Calculated properties

Crystal  Symmetry  System  Theory  Remark  Result  lab value
Al<sub>3</sub>V<sub>2</sub>Nb  C2/m, No. 12  -  DFT (LDA)  -  volume 14.4 Å³/atom  -
barium aluminum niobate (Ba<sub>2</sub>AlNbO<sub>6</sub>)  Fm-3m, No. 225  -  SCAN+rVV10  -  volume 12.6 Å³/atom  -
Li2GeF6  P-31m  -  DFT-HSE06  -  calculated smallest direct gap 8.935 eV  -
ordered ZnS<sub>0.75</sub>Se<sub>0.25</sub>  R3m, No. 160  -  DFT-r2SCAN  doubtful  lattice thermal conductivity along the c axis at 300 K 15.03 W/(m K)  -
YAlCO  R-3m  -  MACE-MPA-0 (machine-learned potential)  -  shear modulus (Hill average) 90.07 GPa; Young's modulus (Hill average) 226.6 GPa; elastic constant C11 278.4 GPa; elastic constant C12 97.99 GPa; elastic constant C13 96.67 GPa; elastic constant C33 263.3 GPa  -
RuNb<sub>3</sub>  Fm-3m, No. 225  -  DFT-HSE06  -  density of states within about 0.2 eV of the Fermi level 0.471 states/eV per atom; mean Fermi velocity 6.256 10⁵ m/s  -
Si5C3Sn2  Imm2  -  AM05  -  calculated band gap 0.00 eV  -
AuIn<sub>2</sub>ScO<sub>6</sub>  P-1, No. 2  -  DFT-HSE06  doubtful: it includes the strain energy of another functional's geometry  energy of mixing from Sc3AuO6 and In3AuO6 in the P-1 structure 23.30 meV/atom  -
ordered Ti<sub>0.5</sub>Zr<sub>0.5</sub>S<sub>1.5</sub>Se<sub>0.5</sub>  Cm, No. 8  -  r2SCAN+D3(BJ)  -  density 4.020 g/cm³; mean distance to the nearest neighbour 2.477 Å; lattice constant a 13.21 Å; lattice constant b 3.579 Å; lattice constant c 6.193 Å; β of the conventional cell 117.5 °  -
Sc<sub>2</sub>PN  P4/mmm, No. 123  at 3 GPa  optB88-vdW  -  volume 14.9 Å³/atom  -
Sn<sub>2</sub>AlMgBa  I-4m2, No. 119  +0.75% shear strain between [001] and [100]  DFT-HSE06  without LO-TO splitting  highest zone-center phonon 245 cm-1  -
AlMo<sub>3</sub>CN  P-3m1, No. 164  -  DFT-PBEsol  -  density of states within about 0.4 eV of the Fermi level 0.791 states/eV per atom  -
GaPd<sub>3</sub>Mg<sub>2</sub>  P-3m1, No. 164  -  r2SCAN+D3(BJ)-ATM  -  formation energy -0.73 eV/atom  -
SnZnRhRu  F-43m, No. 216  -  optB88-vdW  -  formation energy -0.12 eV/atom  -
In<sub>3</sub>AuNi<sub>2</sub>  Cmmm, No. 65  -  r2SCAN+rVV10  -  calculated band gap 0.00 eV  -
VWTa<sub>2</sub>C<sub>2</sub>  Pm, No. 6  -  DFT-HSE06  -  calculated band gap 0.00 eV  -
InCoPt<sub>2</sub>  P4/mmm, No. 123  -  DFT-HSE06  -  elastic constant C13 149.8 GPa; elastic constant C33 246.3 GPa; elastic constant C44 82.19 GPa; largest spin moment on one atom 2.131 μB; Poisson's ratio (Hill average) 0.344; longitudinal speed of sound in a polycrystal 4.189 km/s  -
Ni<sub>6</sub>GeAs  P4/mmm, No. 123  -  PET-OMat-S (machine-learned potential)  -  bulk modulus 182 GPa  -
AlCs<sub>2</sub>Cl<sub>5</sub>  I4mm, No. 107  -  PET-OMAD-S (machine-learned potential)  -  bulk modulus 11 GPa  -
Cu2InAlO4  C2/m  -  DFT-r2SCAN  -  volume 11.8 Å³/atom  -
Ag<sub>3</sub>Cu  Pm-3m, No. 221  -  r2SCAN+SOC  -  formation energy 0.09 eV/atom  -
m-hafnium(IV) oxide  -  at 6 GPa  PET-MAD-S 1.6 (machine-learned potential)  -  mean lattice thermal conductivity at 300 K 14.88 W/(m K); mean lattice thermal conductivity at 300 K with a single isotope of each element 14.95 W/(m K)  HfO2 (monoclinic, P21/c) at ambient pressure: thermal conductivity = 1.14 W/(m K)
Cu<sub>4</sub>IrRh  P4/mmm, No. 123  -  PET-OMAD-S (machine-learned potential)  without LO-TO splitting  highest zone-center phonon 252 cm-1  -
AlGaZnSeTe<sub>3</sub>  P1, No. 1  -  HSE12  -  calculated band gap 2.51 eV  -